Calculated properties

Task: estimate the HSE06 (with PBE's spin-orbit coupling added) result for ThTeF2 (Pmmn) (gap: HSE06, wavelength: 589, thickness: 500).
Answer: theoretical offset of the smallest direct gap above the band gap in the presence of spin-orbit interaction 0.09 eV

Q: What does HSE06 (with PBE's spin-orbit coupling added) give for KZnSb (P-6m2) (gap: HSE06, wavelength: 589, thickness: 500)?
A: The theoretical offset of the smallest direct gap above the band gap in the presence of spin-orbit interaction is 0.18 eV.